DFT results

| Formula | Space group | System | Method | Remark | me* [m_e] |
|---|---|---|---|---|---|
| PbTi₂SnO₆ | Amm2 | -1.5% [100] uniaxial strain, lateral dimensions fixed | DFT (PBEsol) | doubtful | 1.07 |
| Cd2AlNS2 | Cmc21 | on the lattice of Zn2AlNS2 | hybrid DFT (HSE06) | - | 0.25 |
| RbAgSiCl₆ | P312 | - | hybrid DFT (HSE06) | - | 0.66 |
| Lu₂ScAlO₆ | C2/m | - | WC | - | 0.55 |
| CaAu₂GeS₂Se₂ | C2 | ε_biax = +2.4% in the (100) plane, all other strains zero | rev-vdW-DF2 | - | 0.35 |
| MgInGaSiO₆ | R3 | - | hybrid DFT (HSE06) | - | 0.33 |
| TlMnF3 | Pm-3m | +2% uniaxial strain along [001] | DFT (PBEsol) | doubtful | 0.48 |
| C₁₀H₆Tl₂F₄N₄ | C2/m | external pressure of 2 GPa | DFT-LDA | - | 1.58 |
| C₂₂H₁₀Cl₄N₂ | P1̄ | external pressure of 6 GPa | optB88-vdW | - | 1.11 |
| C₁₈H₁₂ | C2/c | - | DFT-LDA | - | 1.33 |
| zincblende magnesium selenide | F4̄3m | shear strain of +3.38% between the [001] and [110] directions | PBEsol+D3 | - | 0.19 |
| CaBiO₂Br | C2/m | - | DFT (r2SCAN) | - | 0.52 |
| carbon diselenide | P4₂/mnm | - | rVV10 | doubtful | 0.82 |
| Hf₂GeSiO₈ | P4̄m2 | ε_biax = +0.5% in the (001) plane | mBJ | - | 0.70 |
| half-Heusler TiNiPb | - | - | LDA (VWN) | - | 0.78 |
| RbMgAuTe2 | I-4m2 | - | WC | - | 0.11 |